Calculated properties

PET-OMAD-S+D3(BJ) (machine-learned potential) predicts that Cd2Zn3Se3Te2 (space group Cm) has a GH of 20.07 GPa, a modulus of elasticity (Hill average) of 53.87 GPa, a ν (Hill average) of 0.342, a speed of sound (longitudinal, polycrystalline) of 3.772 km/s, a polycrystalline transverse sound velocity of 1.849 km/s and a Debye temperature ΘD from the average sound velocity of 209.2 K.
MACE-MPA-0 (machine-learned potential) predicts that zirconium tantalum nitride (Zr3Ta5N8) (space group Amm2) (with the lattice vectors of Ta5Nb3N8) has a GH of 175.1 GPa, a modulus of elasticity (Hill average) of 452.5 GPa, a ν (Hill average) of 0.292, a speed of sound (longitudinal, polycrystalline) of 6.942 km/s, a polycrystalline transverse sound velocity of 3.760 km/s and a Debye temperature ΘD from the average sound velocity of 564.9 K.
PET-OMAD-S (machine-learned potential) gives CuZnHgBS4 (space group I-4) a GH of 35.19 GPa, a modulus of elasticity (Hill average) of 93.05 GPa, a C11 of 123.5 GPa, a C12 of 77.02 GPa, a C13 of 70.71 GPa and a C33 of 105.3 GPa.
PET-OMat-S (machine-learned potential) gives VNi7 (space group Fm-3m) a GH of 92.10 GPa, a modulus of elasticity (Hill average) of 239.8 GPa, a C11 of 275.6 GPa, a C12 of 164.8 GPa, a C44 of 129.4 GPa and a ν (Hill average) of 0.302.
PET-OMAD-S (machine-learned potential) predicts that silver copper sulfide (Ag2CuS2) (space group P21/c) has a GH of 9.78 GPa, a modulus of elasticity (Hill average) of 28.11 GPa, a ν (Hill average) of 0.437, a speed of sound (longitudinal, polycrystalline) of 3.645 km/s, a polycrystalline transverse sound velocity of 1.218 km/s and a Debye temperature ΘD from the average sound velocity of 159.5 K.
PET-OMat-S+D3(BJ) (machine-learned potential) gives AlInTe3 (space group R3m) a GH of 12.36 GPa, a modulus of elasticity (Hill average) of 32.84 GPa, a C11 of 60.95 GPa, a C12 of 32.01 GPa, a C13 of 17.04 GPa and a C33 of 42.95 GPa.
PET-OMat-S (machine-learned potential) predicts that AuPb intermetallic (space group P63/mmc) (with the lattice vectors of AuSn) has a GH of 13.12 GPa, a modulus of elasticity (Hill average) of 37.53 GPa, a C11 of 98.87 GPa, a C12 of 87.58 GPa, a C13 of 81.86 GPa and a C33 of 107.3 GPa.
MACE-MPA-0 (machine-learned potential) predicts that TaW3Ir2 (space group Cmmm) (on the lattice of TaW3Cu2) has a GH of 107.0 GPa, a modulus of elasticity (Hill average) of 297.8 GPa, a ν (Hill average) of 0.392, a speed of sound (longitudinal, polycrystalline) of 5.420 km/s, a polycrystalline transverse sound velocity of 2.288 km/s and a Debye temperature ΘD from the average sound velocity of 311.5 K.
PET-OMAD-S (machine-learned potential) gives Ti3Si5C8 (space group P3m1) a GH of 93.33 GPa, a modulus of elasticity (Hill average) of 240.1 GPa, a C11 of 356.0 GPa, a C12 of 110.1 GPa, a C13 of 94.31 GPa and a C33 of 373.8 GPa.
PET-OMAD-S (machine-learned potential) gives Ti5Ga3 intermetallic (space group Cmmm) a GH of 29.10 GPa, a modulus of elasticity (Hill average) of 80.61 GPa, a ν (Hill average) of 0.385, a speed of sound (longitudinal, polycrystalline) of 5.094 km/s, a polycrystalline transverse sound velocity of 2.203 km/s and a Debye temperature ΘD from the average sound velocity of 297.0 K.
PET-OMat-S (machine-learned potential) gives silver germanide (Ag3Ge) (space group P63/mmc) a GH of 8.40 GPa, a modulus of elasticity (Hill average) of 24.32 GPa, a C11 of 95.83 GPa, a C12 of 78.22 GPa, a C13 of 60.81 GPa and a C33 of 98.25 GPa.
EAM (force field) gives Pt3CuAl3 intermetallic (space group R3m) (remark: doubtful: it relaxed to a cell whose proportions differ from the given one's by over 8%) a GH of 46.54 GPa, a modulus of elasticity (Hill average) of 126.2 GPa, a C11 of 233.8 GPa, a C12 of 127.7 GPa, a C13 of 102.9 GPa and a C33 of 189.8 GPa.
PET-OMAD-S (machine-learned potential) predicts that RhAgCu2 intermetallic (space group Pmm2) has a GH of 56.13 GPa, a modulus of elasticity (Hill average) of 151.5 GPa, a ν (Hill average) of 0.350, a speed of sound (longitudinal, polycrystalline) of 4.799 km/s, a polycrystalline transverse sound velocity of 2.307 km/s and a Debye temperature ΘD from the average sound velocity of 325.9 K.
PET-OMat-S (machine-learned potential) gives Ti4CoHg3 (space group P4/mmm) (remark: doubtful: it relaxed to a cell whose proportions differ from the given one's by over 8%) a GH of 20.37 GPa, a modulus of elasticity (Hill average) of 57.54 GPa, a C11 of 152.2 GPa, a C12 of 84.85 GPa, a C13 of 92.94 GPa and a C33 of 140.7 GPa.
EAM (force field) predicts that Ti3Co2Al3 intermetallic (space group P-62m) (remark: doubtful: it relaxed to a cell whose proportions differ from the given one's by over 8%) has a GH of 28.34 GPa, a modulus of elasticity (Hill average) of 76.50 GPa, a C11 of 108.3 GPa, a C12 of 69.01 GPa, a C13 of 68.29 GPa and a C33 of 139.1 GPa.
SevenNet-0 (machine-learned potential) predicts that Ti4Ru intermetallic (space group R-3m) has a GH of 21.65 GPa, a modulus of elasticity (Hill average) of 61.89 GPa, a C11 of 177.1 GPa, a C12 of 135.7 GPa, a C13 of 123.4 GPa and a C33 of 189.2 GPa.
rVV10 gives Ge2H7N3O2 (space group P-1) a GH of 6.83 GPa, a modulus of elasticity (Hill average) of 17.88 GPa and a ν (Hill average) of 0.308.
SevenNet-l3i5 (machine-learned potential) predicts that Pd2Sn3 (space group P63/mmc) has a GH of 14.42 GPa, a modulus of elasticity (Hill average) of 40.74 GPa, a C11 of 91.85 GPa, a C12 of 69.13 GPa, a C13 of 66.90 GPa and a C33 of 113.6 GPa.
MACE-MPA-0+D3(BJ) (machine-learned potential) predicts that Ag2CdGeS2Se2 (space group Fmm2) has a GH of 9.99 GPa, a modulus of elasticity (Hill average) of 28.25 GPa, a ν (Hill average) of 0.414, a speed of sound (longitudinal, polycrystalline) of 3.586 km/s, a polycrystalline transverse sound velocity of 1.375 km/s and a Debye temperature ΘD from the average sound velocity of 159.9 K.
MACE-MPA-0 (machine-learned potential) predicts that barium nickel silver silicide (Ba2NiAg3Si2) (space group P3m1) (with the lattice vectors of Ba2NiCu3Si2) has a GH of 25.41 GPa, a modulus of elasticity (Hill average) of 69.33 GPa, a C11 of 142.8 GPa, a C12 of 74.31 GPa, a C13 of 66.72 GPa and a C33 of 91.41 GPa.
SevenNet-l3i5 (machine-learned potential) predicts that MoRu2Co (space group Pmm2) has a GH of 76.12 GPa, a modulus of elasticity (Hill average) of 208.6 GPa, a ν (Hill average) of 0.370, a speed of sound (longitudinal, polycrystalline) of 5.809 km/s, a polycrystalline transverse sound velocity of 2.640 km/s and a Debye temperature ΘD from the average sound velocity of 371.5 K.
SevenNet-0 (machine-learned potential) predicts that Rh5NiCu4 intermetallic (space group P3m1) has a GH of 55.78 GPa, a modulus of elasticity (Hill average) of 152.9 GPa, a C11 of 294.0 GPa, a C12 of 191.1 GPa, a C13 of 132.4 GPa and a C33 of 284.8 GPa.
MACE-MPA-0 (machine-learned potential) predicts that K2CdGeTe4 (space group I-42m) has a GH of 6.30 GPa, a modulus of elasticity (Hill average) of 16.57 GPa, a C11 of 20.24 GPa, a C12 of 11.16 GPa, a C13 of 6.72 GPa and a C33 of 51.67 GPa.
PET-OMAD-S (machine-learned potential) gives Hf5C3P2 (space group R-3m) a GH of 135.8 GPa, a modulus of elasticity (Hill average) of 330.1 GPa, a C11 of 330.3 GPa, a C12 of 105.1 GPa, a C13 of 120.2 GPa and a C33 of 395.9 GPa.